First-principles data

interstitial-type H defect near the boundary of non-crystalline La2O3 on non-crystalline SiO2 (at a depth of 1.6 Å in amorphous La2O3 from interface 2, bonded to 1 La + 1 O for q = +1 and to 4 La for q = -1) was studied in HSE06 hybrid DFT (remark: one site in one model; a metastable level; the H stays a proton, with its electrons on the stack's own atoms; this method missed its lab check), where its energy of the vertical 0 → +1 charge transition level measured from the valence band edge of amorphous La2O3 equals 3.12 eV, its structural relaxation energy after vertical charging, q = 0 to q = +1 equals 1.05 eV and its offset ΔQ of the potential energy minima in the configuration coordinate diagram, +1/0 equals 5.3 amu^½ Å.